First-principles data

When the reaction Ru(EtCp)(NC4H4) → RuC11H13N(H)* (in which the surface's O-H bond parts, with what it took from the surface in brackets; Ru(EtCp)(NC4H4) = (ethylcyclopentadienyl)(pyrrolyl)ruthenium) on a-Ta$_2$O$_5$ slab with 4.7 surface OH per nm² (1.27 nm² cell, gas at 10 Pa) is calculated with transition-state theory on ωB97M-V//r2SCAN+rVV10 (remark: r2SCAN+rVV10 missed its lab check on sticking probabilities; no saddle was found; one patch of a glass that a learned potential made; the path is probably at a poor site; the product can fall back, so it assumes a further step that takes 1 s; the slab has a lower form), the log10 of the site-normalized net reaction rate in s⁻¹ at 150 °C, with competing channels neglected is -4.4, the log10 of the site-normalized net reaction rate in s⁻¹ at 250 °C, with competing channels neglected is -3.7, the log10 of the site-normalized net reaction rate in s⁻¹ at 350 °C, with competing channels neglected is -3.2 and the log10 of the site-normalized net reaction rate in s⁻¹ at 450 °C, with competing channels neglected is -3.8.
When the reaction [C4H7O]* + Ru(chd)(CO)3 → [C4H7O]Ru(chd)(CO)2* + CO (Ru(chd)(CO)3 = tricarbonyl(1,3-cyclohexadiene)ruthenium) at a full inhibitor layer of butanal (bound by butanal → C4H7O* + ½ H2; 5.6 per nm²) on bare TiN(100) (1.78 nm² cell, gas at 10 Pa) is calculated with transition-state theory on rev-vdW-DF2//r2SCAN+rVV10 (remark: not checked against measurements; from a constrained structure, not a true saddle; its electronic state is in doubt; the final products' energy is unknown; with estimated vibrations), the log10 of the site-normalized net reaction rate in s⁻¹ at 150 °C, with competing channels neglected is -56.8, the log10 of the site-normalized net reaction rate in s⁻¹ at 250 °C, with competing channels neglected is -46.5 and the log10 of the site-normalized net reaction rate in s⁻¹ at 350 °C, with competing channels neglected is -39.5.
When the reaction [C5H7O2]* + HfCpCl3 → Cl* + [C5H7O2]Hf(C5H5)Cl2* (HfCpCl3 = trichloro(cyclopentadienyl)hafnium) at a full inhibitor layer of acetylacetone (enol) (bound by Hacac → C5H7O2* + ½ H2; 2.7 per nm²) on W(110) (clean surface) (1.48 nm² cell, gas at 10 Pa) is calculated with transition-state theory on optB88-vdW//r2SCAN+rVV10 (remark: not checked against measurements; from a constrained structure, not a true saddle; the product can fall back, so it assumes a further step that takes 1 s; with estimated vibrations), the log10 of the site-normalized net reaction rate in s⁻¹ at 150 °C, with competing channels neglected is -18.2, the log10 of the site-normalized net reaction rate in s⁻¹ at 250 °C, with competing channels neglected is -16.1 and the log10 of the site-normalized net reaction rate in s⁻¹ at 350 °C, with competing channels neglected is -15.9.
When the reaction N-H* + MoO2(acac)2 → N-MoO2(acac)* + Hacac (MoO2(acac)2 = bis(acetylacetonato)dioxomolybdenum) at a full inhibitor layer of acetylacetone (enol) (bound by Hacac + NH2* → C5H7O2* + NH3; 3.4 per nm²) on amorphous Si$_3$N$_4$ film surface with NH$_2$ and NH site densities of 4.3 and 4.3 nm⁻², respectively (1.16 nm² cell, gas at 10 Pa) is calculated with transition-state theory on HSE06-D3(BJ)//r2SCAN+rVV10 (remark: not checked against measurements; crowded by its periodic images; from a constrained structure, not a true saddle; its edge-sharing tetrahedra may be unusually reactive; one patch of a glass that a learned potential made; the final products' energy is unknown; the slab has a lower form; with estimated vibrations), the log10 of the site-normalized net reaction rate in s⁻¹ at 150 °C, with competing channels neglected is -49.1, the log10 of the site-normalized net reaction rate in s⁻¹ at 250 °C, with competing channels neglected is -40.3 and the log10 of the site-normalized net reaction rate in s⁻¹ at 350 °C, with competing channels neglected is -34.3.
We ran transition-state theory on rev-vdW-DF2//r2SCAN+rVV10 on the reaction [C4H9S]* + Hf(OtBu)4 → OtBu* + [C4H9S]Hf(OtBu)3 (Hf(OtBu)4 = tetrakis(tert-butoxo)hafnium) at a full inhibitor layer of butanethiol (bound by BuSH + OH* → C4H9S* + H2O; 3.3 per nm²) on a-HfO$_2$ slab with 6.7 surface OH per nm² (1.19 nm² cell, gas at 10 Pa) (remark: not checked against measurements; crowded by its periodic images; from a constrained structure, not a true saddle; one patch of a glass that a learned potential made; the separated products may be too high; with estimated vibrations) and found that its log10 of the site-normalized net reaction rate in s⁻¹ at 150 °C, with competing channels neglected is -22.4, its log10 of the site-normalized net reaction rate in s⁻¹ at 250 °C, with competing channels neglected is -19.6 and its log10 of the site-normalized net reaction rate in s⁻¹ at 350 °C, with competing channels neglected is -17.6.
When the reaction Mo(CO)6 → Mo(CO)5* + CO at a full inhibitor layer of butanoic acid (bound by nPrCOOH + OH* → C4H7O2* + H2O; 3.4 per nm²), less one molecule per cell, on a-SiO$_2$ slab with 4.1 surface OH per nm² (1.45 nm² cell, gas at 10 Pa) is calculated with transition-state theory on r2SCAN+rVV10 (remark: not checked against measurements; one patch of a glass that a learned potential made; the slab has a lower form; with estimated vibrations), the log10 of the site-normalized net reaction rate in s⁻¹ at 150 °C, with competing channels neglected is -8.3, the log10 of the site-normalized net reaction rate in s⁻¹ at 250 °C, with competing channels neglected is -6.8 and the log10 of the site-normalized net reaction rate in s⁻¹ at 350 °C, with competing channels neglected is -5.7.
We ran transition-state theory on r2SCAN+rVV10 on the reaction HexSH → C6H13S* + H* (by S-H scission; HexSH = hexanethiol) on Mo(110) (clean surface) (1.12 nm² cell, gas at 10 Pa) (remark: this method missed its lab check on sticking probabilities; an upper limit; no saddle was found) and found that its log10 of the site-normalized net reaction rate in s⁻¹ at 150 °C, with competing channels neglected is 4.4, its log10 of the site-normalized net reaction rate in s⁻¹ at 250 °C, with competing channels neglected is 4.3, its log10 of the site-normalized net reaction rate in s⁻¹ at 350 °C, with competing channels neglected is 4.3 and its log10 of the site-normalized net reaction rate in s⁻¹ at 450 °C, with competing channels neglected is 4.3.
We ran transition-state theory on rev-vdW-DF2//r2SCAN+rVV10 on the reaction [C4H8O]H* + HfCl4 → [C4H8O]HfCl3* + HCl at a full inhibitor layer of butanal (bound by butanal + H* → C4H9O*; 3.0 per nm²), less one molecule per cell, on hydroxylated monoclinic ZrO2(-111), with 4.5 bridging OH per nm² (1.33 nm² cell, gas at 10 Pa) (remark: not checked against measurements; an unconfirmed saddle; with estimated vibrations) and found that its log10 of the site-normalized net reaction rate in s⁻¹ at 150 °C, with competing channels neglected is -13.4, its log10 of the site-normalized net reaction rate in s⁻¹ at 250 °C, with competing channels neglected is -8.4 and its log10 of the site-normalized net reaction rate in s⁻¹ at 350 °C, with competing channels neglected is -4.9.
We ran transition-state theory on rev-vdW-DF2//r2SCAN+rVV10 on the reaction RuO4 → RuO3* + O* at a full inhibitor layer of N,N-dimethylaniline (bound by PhNMe2 → C8H10N* + ½ H2; 1.9 per nm²), less one molecule per cell, on bare Ru(0001) (1.57 nm² cell, gas at 10 Pa) (remark: not checked against measurements; an unconfirmed saddle; its electronic state is in doubt; with estimated vibrations) and found that its log10 of the site-normalized net reaction rate in s⁻¹ at 150 °C, with competing channels neglected is 4.3, its log10 of the site-normalized net reaction rate in s⁻¹ at 250 °C, with competing channels neglected is 4.3 and its log10 of the site-normalized net reaction rate in s⁻¹ at 350 °C, with competing channels neglected is 4.2.
When the reaction Si-H* + PCl3 → Si-Cl* + PHCl2 on H/Si(110) (1 H on each first-layer Si) (1.25 nm² cell, gas at 10 Pa) is calculated with transition-state theory on ωB97M-V//r2SCAN+rVV10 (remark: r2SCAN+rVV10 missed its lab check on sticking probabilities), the log10 of the site-normalized net reaction rate in s⁻¹ at 150 °C, with competing channels neglected is -22.2, the log10 of the site-normalized net reaction rate in s⁻¹ at 250 °C, with competing channels neglected is -17.9, the log10 of the site-normalized net reaction rate in s⁻¹ at 350 °C, with competing channels neglected is -15.0 and the log10 of the site-normalized net reaction rate in s⁻¹ at 450 °C, with competing channels neglected is -12.8.
When the reaction O-H* + Mo(NtBu)2(NMe2)2 → O-Mo(NtBu)2(NMe2)* + HNMe2 (Mo(NtBu)2(NMe2)2 = bis(tert-butylimido)bis(dimethylamido)molybdenum) at a full inhibitor layer of acetylacetone (enol) (bound by Hacac + OH* → C5H7O2* + H2O; 3.6 per nm²) on a-Al$_2$O$_3$ slab with 7.2 surface OH per nm² (1.11 nm² cell, gas at 10 Pa) is calculated with transition-state theory on r2SCAN+rVV10 (remark: not checked against measurements; a surface atom is drawn up, over an unknown barrier; an unconfirmed saddle; crowded by its periodic images; one patch of a glass that a learned potential made; the slab has a lower form; with estimated vibrations), the log10 of the site-normalized net reaction rate in s⁻¹ at 150 °C, with competing channels neglected is -15.3, the log10 of the site-normalized net reaction rate in s⁻¹ at 250 °C, with competing channels neglected is -13.5 and the log10 of the site-normalized net reaction rate in s⁻¹ at 350 °C, with competing channels neglected is -12.2.
We ran transition-state theory on optB88-vdW//r2SCAN+rVV10 on the reaction Hf(NEtMe)4 → Hf(NEtMe)3* + NEtMe* (Hf(NEtMe)4 = tetrakis(ethylmethylamido)hafnium) at a full inhibitor layer of 3-hexyne (bound by hexyne → C6H9* + ½ H2; 2.7 per nm²), less one molecule per cell, on bare Cu(111) (1.48 nm² cell, gas at 10 Pa) (remark: not checked against measurements; the inhibitors move aside, over an unknown barrier; the product can fall back, so it assumes a further step that takes 1 s; with estimated vibrations) and found that its log10 of the site-normalized net reaction rate in s⁻¹ at 150 °C, with competing channels neglected is -19.1, its log10 of the site-normalized net reaction rate in s⁻¹ at 250 °C, with competing channels neglected is -18.7 and its log10 of the site-normalized net reaction rate in s⁻¹ at 350 °C, with competing channels neglected is -18.3.
When the reaction Ru(EtCp)2 → C14H17Ru* + H* (by C-H scission; Ru(EtCp)2 = bis(ethylcyclopentadienyl)ruthenium) at a full inhibitor layer of (dimethylamino)trimethylsilane (bound by SiMe3(NMe2) + H* → SiC3H9* + C2H7N; 2.5 per nm²) on amorphous RuO$_2$ film on Ru(0001) bearing 3.8 OH/nm² (model of the native oxide on Ru) (1.57 nm² cell, gas at 10 Pa) is calculated with transition-state theory on rev-vdW-DF2//r2SCAN+rVV10 (remark: not checked against measurements; a product has no bond to the surface, and might desorb; from a constrained structure, not a true saddle; its electronic state is in doubt; one patch of a glass that a learned potential made; the product can fall back, so it assumes a further step that takes 1 s; with estimated vibrations), the log10 of the site-normalized net reaction rate in s⁻¹ at 150 °C, with competing channels neglected is -34.7, the log10 of the site-normalized net reaction rate in s⁻¹ at 250 °C, with competing channels neglected is -31.0 and the log10 of the site-normalized net reaction rate in s⁻¹ at 350 °C, with competing channels neglected is -28.4.
We ran transition-state theory on HSE06-D3(BJ)//r2SCAN+rVV10 on the reaction [C4H9O3P]H* + MoCl5 → [C4H9O3P]MoCl4* + HCl at a full inhibitor layer of butylphosphonic acid (bound by BuPO3H2 + OH* → PC4H10O3* + H2O; 1.4 per nm²), less one molecule per cell, on model native oxide of W: a-WO$_3$, 4.1 OH nm⁻² (1.46 nm² cell, gas at 10 Pa) (remark: not checked against measurements; from a constrained structure, not a true saddle; one patch of a glass that a learned potential made; the true top may be higher; with estimated vibrations) and found that its log10 of the site-normalized net reaction rate in s⁻¹ at 250 °C, with competing channels neglected is 4.1, its log10 of the site-normalized net reaction rate in s⁻¹ at 400 °C, with competing channels neglected is 3.7 and its log10 of the site-normalized net reaction rate in s⁻¹ at 550 °C, with competing channels neglected is 3.1.
When the reaction Hf(OtBu)4 → C16H35HfO4* + H* (by C-H scission; Hf(OtBu)4 = tetrakis(tert-butoxo)hafnium) on Pt(111) (clean surface) (1.67 nm² cell, gas at 10 Pa) is calculated with transition-state theory on optB88-vdW//r2SCAN+rVV10 (remark: r2SCAN+rVV10 missed its lab check on sticking probabilities; assumes that the H is carried off; its electronic state is in doubt), the log10 of the site-normalized net reaction rate in s⁻¹ at 150 °C, with competing channels neglected is 3.8, the log10 of the site-normalized net reaction rate in s⁻¹ at 250 °C, with competing channels neglected is 4.0, the log10 of the site-normalized net reaction rate in s⁻¹ at 350 °C, with competing channels neglected is 4.0 and the log10 of the site-normalized net reaction rate in s⁻¹ at 450 °C, with competing channels neglected is 3.9.